Calculated properties

Formula  Symmetry  System  Functional  Nearest Ar–Ni separation [Å]  Nearest Ar–Si separation [Å]
trinickel silicide  Pm-3m  Ar_i defect, another low site, Ar takes a site of Si and pushes that atom out, Ar next to 10 Ni and 2 Si, host Si displaced off the lattice sites, 0.53 Å from the nearest ideal Si site  r2SCAN meta-GGA  2.33  2.40